Computed values

gas-phase dissociation Si(nBu)Cl2 → Si(nBu)Cl + Cl by B2GP-PLYP-D3(BJ)//ωB97X-D3(BJ) (remark: not checked against measurements) => bond cleavage energy at 0 K 3.39 eV
the gas-phase dissociation NiCl2(cod) → NiCl(cod) + Cl, cod: 1,5-cyclooctadiene by B2GP-PLYP-D3(BJ)//ωB97X-D3(BJ) (remark: not checked against measurements; the double hybrid and the other functionals disagree) => bond cleavage energy at 0 K 2.05 eV
gas-phase dissociation ZnH(iPr) → ZnH + iPr by PBE0-D3(BJ)//ωB97X-D3(BJ) (remark: not checked against measurements) => bond cleavage energy at 0 K 2.48 eV
gas-phase dissociation Si(OMe)3(OPh) → Si(OMe)2(OPh) + OCH3 by ωB97M-V//ωB97X-D3(BJ) (remark: not checked against measurements) => bond cleavage energy at 0 K 5.36 eV